Simulation summary

When cubic perovskite KPaO3 is calculated with r²SCAN, the density is 6.39 g/cm³ and the cohesive energy is 6.52 eV per atom.

We ran GGA-PBE on strontium tungsten oxide [I41/amd] and found that its calculated band-gap energy is 4.55 eV.

We ran GGA-PBE on ZrReSi [P-62m] and found that its enthalpy of formation is -0.77 eV per atom.

We ran r²SCAN+rVV10 on SrBrCl [Pnma] and found that its V/N is 29.2 Å3/atom.

We ran r²SCAN+rVV10 on Ba5CaIn2O2 [I4/mmm] and found that its magnetic moment per atom is 0.00 Bohr magnetons per atom.

When K2BiCl6 [P21/c] is calculated with r²SCAN, the calculated band-gap energy is 0.00 eV.

We ran r²SCAN on Rb2NaLaP2 [Ibam] and found that its density is 3.19 g/cm³, its energy relative to competing phases is 24 meV atom⁻¹ and its cohesive energy is 3.03 eV per atom.

We ran r²SCAN on BaSr2RhO5 [Immm] and found that its maximum local magnetic moment is 0.42 μ_B, its Js is 0.00 T and its magnetic energy difference ΔE = E_other − EFM (lowest-energy other order) is -3 meV per magnetic atom.